DFT results

With optB88-vdW, we obtain for Lu substituting for Sc (5-fold site) in Sc5Te3 in P-31m (1 in 30) (remark: doubtful: it includes the strain energy of another functional's geometry) a substitutional energy of 0.16 eV.

Calculations on the (010) surface of Cd5S3Se2 in Cm (4.2 Å film) with optB88-vdW yield a calculated smallest direct gap of 2.207 eV.

With r2SCAN meta-GGA, we obtain for a (010)-oriented Ta2Nb3Ru surface in Cmmm (slab thickness = 20.4 Å) a work function φ of 4.44 eV.

With DFT (PBEsol), we obtain for Ag2AlInSe4 in C2 a V/N of 25.7 Å³ per atom.